Simulation summary

- gas-phase reaction TaCpCl4 → TaCl4 + Cp: a collision-limit estimate on PBE0-D3(BJ) (remark: not checked against measurements) log10 of an upper bound on the high-pressure rate constant in s⁻¹ at 200 °C -8.6, log10 of an upper bound on the high-pressure rate constant in s⁻¹ at 300 °C -3.4, log10 of an upper bound on the high-pressure rate constant in s⁻¹ at 400 °C 0.3
- the gas-phase reaction Ni(C5Me5)2 → Ni(C5Me5) + C5Me5: a collision-limit estimate on r²SCAN-D4//PBE0-D3(BJ) (remark: not checked against measurements; a ground state's spin is unsure) log10 of an upper bound on the high-pressure rate constant in s⁻¹ at 200 °C -18.8, log10 of an upper bound on the high-pressure rate constant in s⁻¹ at 300 °C -11.7, log10 of an upper bound on the high-pressure rate constant in s⁻¹ at 400 °C -6.7
- gas-phase reaction Al(OAc)3 → Al(OAc)2 + OAc: a collision-limit estimate on PBE0-D3(BJ) (remark: not checked against measurements) log10 of an upper bound on the high-pressure rate constant in s⁻¹ at 200 °C -40.6, log10 of an upper bound on the high-pressure rate constant in s⁻¹ at 300 °C -30.0, log10 of an upper bound on the high-pressure rate constant in s⁻¹ at 400 °C -22.5
- gas-phase reaction Ba(OiPr)2 → Ba(OiPr) + OiPr: a collision-limit estimate on CCSD(T)//PBE0-D3(BJ) (remark: not checked against measurements) log10 of an upper bound on the high-pressure rate constant in s⁻¹ at 200 °C -25.0, log10 of an upper bound on the high-pressure rate constant in s⁻¹ at 300 °C -17.4, log10 of an upper bound on the high-pressure rate constant in s⁻¹ at 400 °C -12.0
- gas-phase reaction Ni(thd)2 → Ni(thd) + thd, thd: 2,2,6,6-tetramethyl-3,5-heptanedionato: a collision-limit estimate on ωB97M-V//PBE0-D3(BJ) (remark: not checked against measurements; spin-contaminated; a ground state's spin is unsure) log10 of an upper bound on the high-pressure rate constant in s⁻¹ at 200 °C -19.6, log10 of an upper bound on the high-pressure rate constant in s⁻¹ at 300 °C -12.1, log10 of an upper bound on the high-pressure rate constant in s⁻¹ at 400 °C -6.9
- the gas-phase reaction TiCp2Et2 → TiCp2Et + Et: a collision-limit estimate on ωB97M(2)//PBE0-D3(BJ) (remark: not checked against measurements) log10 of an upper bound on the high-pressure rate constant in s⁻¹ at 200 °C 1.8, log10 of an upper bound on the high-pressure rate constant in s⁻¹ at 300 °C 5.1, log10 of an upper bound on the high-pressure rate constant in s⁻¹ at 400 °C 7.4
- gas-phase reaction Ga(NMe2)(OH)2 → Ga(OH)2 + NMe2: a collision-limit estimate on ωB97M-V//PBE0-D3(BJ) (remark: not checked against measurements) log10 of an upper bound on the high-pressure rate constant in s⁻¹ at 200 °C -14.0, log10 of an upper bound on the high-pressure rate constant in s⁻¹ at 300 °C -8.3, log10 of an upper bound on the high-pressure rate constant in s⁻¹ at 400 °C -4.3
- the gas-phase reaction SnMe3(OSiH3) → SnMe2(OSiH3) + Me: a collision-limit estimate on ωB97M(2)//PBE0-D3(BJ) (remark: not checked against measurements) log10 of an upper bound on the high-pressure rate constant in s⁻¹ at 200 °C -14.6, log10 of an upper bound on the high-pressure rate constant in s⁻¹ at 300 °C -8.9, log10 of an upper bound on the high-pressure rate constant in s⁻¹ at 400 °C -4.9
- the gas-phase reaction CoCp(CO)(thf) → CoCp(thf) + CO, thf: tetrahydrofuran: a collision-limit estimate on PBE0-D3(BJ) (remark: not checked against measurements; the functionals disagree widely; a ground state's spin is unsure) log10 of an upper bound on the high-pressure rate constant in s⁻¹ at 200 °C 2.1, log10 of an upper bound on the high-pressure rate constant in s⁻¹ at 300 °C 4.9, log10 of an upper bound on the high-pressure rate constant in s⁻¹ at 400 °C 6.9
- gas-phase reaction BCl2(OEt) → BCl(OEt) + Cl: a collision-limit estimate on ωB97M-V//PBE0-D3(BJ) (remark: not checked against measurements) log10 of an upper bound on the high-pressure rate constant in s⁻¹ at 200 °C -38.9, log10 of an upper bound on the high-pressure rate constant in s⁻¹ at 300 °C -29.0, log10 of an upper bound on the high-pressure rate constant in s⁻¹ at 400 °C -22.1
- gas-phase reaction MoF5(SMe) → MoF5 + SMe: a collision-limit estimate on ωB97M-V//PBE0-D3(BJ) (remark: not checked against measurements; unsure, as CCSD(T) disagrees) log10 of an upper bound on the high-pressure rate constant in s⁻¹ at 200 °C 7.7, log10 of an upper bound on the high-pressure rate constant in s⁻¹ at 300 °C 9.7, log10 of an upper bound on the high-pressure rate constant in s⁻¹ at 400 °C 11.1
- gas-phase reaction PH2Ph → PH2 + Ph: a collision-limit estimate on PBE0-D3(BJ) (remark: not checked against measurements; a structure keeps a stray imaginary mode) log10 of an upper bound on the high-pressure rate constant in s⁻¹ at 200 °C -19.1, log10 of an upper bound on the high-pressure rate constant in s⁻¹ at 300 °C -12.6, log10 of an upper bound on the high-pressure rate constant in s⁻¹ at 400 °C -8.0